Calculated properties

Crystal	Symmetry	Case	Method	Density of states within about 0.2 eV of the Fermi level [states/eV per atom]
BGaSb2	R3m	fixed InBSb2 cell	GGA-PBE	0.115
Ti3NbN4	P4/mmm	+2.4% uniaxial strain along [110]	GGA-PBEsol	0.438
SbB3N4	Pmm2	-	LDA	0.213
GeNiPdSi	P21/m	-	vdW-DF-cx	0.360